Calculated properties

## gas-phase dissociative electron attachment e⁻ + SePhCl → SePh⁻ + Cl
B2GP-PLYP-D3(BJ)//ωB97X-D3(BJ) results
remark: not checked against measurements
E_th (thermochemical, 0 K): 0.23 eV

## gas-phase dissociative ionization e⁻ + LaCl3(NMe3) → LaCl3 + NMe3⁺ + 2 e⁻
B2GP-PLYP-D3(BJ)//ωB97X-D3(BJ) results
remark: not checked against measurements
E_th (thermochemical, 0 K): 9.36 eV

## H2O⁺ + Ru(CO)3 + 2e⁻ fragmentation channel of gas-phase Ru(CO)3(OH2) under electron impact
CCSD(T)//ωB97X-D3(BJ) results
remark: not checked against measurements; some of this molecule's thresholds have a large triples correction
E_th (thermochemical, 0 K): 13.53 eV

## isopropyl-cation channel of electron-impact ionization of gaseous Sc(iPr)Cl2, e⁻ + Sc(iPr)Cl2 → ScCl2 + (CH3)2CH⁺ + 2 e⁻
r2SCAN-D4//ωB97X-D3(BJ) results
remark: not checked against measurements
E_th (thermochemical, 0 K): 10.05 eV

## the gas-phase ion-pair formation e⁻ + Ti(NMe2)3(O2CH) → Ti(NMe2)3⁺ + O2CH⁻ + e⁻
r2SCAN-D4//ωB97X-D3(BJ) results
remark: not checked against measurements
E_th (thermochemical, 0 K): 7.10 eV

## gas-phase dissociative electron capture by NbF5(py) giving NbF4(py)⁻ and atomic F, py: pyridine
ωB97M-V//ωB97X-D3(BJ) results
remark: not checked against measurements
E_th (thermochemical, 0 K): 4.14 eV

## gas-phase dissociative ionization e⁻ + AlCl2(NHtBu) → AlCl2 + NHtBu⁺ (rearranged) + 2 e⁻
CCSD(T)//ωB97X-D3(BJ) results
remark: not checked against measurements
E_th (thermochemical, 0 K): 9.39 eV

## the gas-phase dissociative ionization e⁻ + WO2(NEt2)2 → WO(NEt2)2 + O⁺ + 2 e⁻
r2SCAN-D4//ωB97X-D3(BJ) results
remark: not checked against measurements
E_th (thermochemical, 0 K): 21.16 eV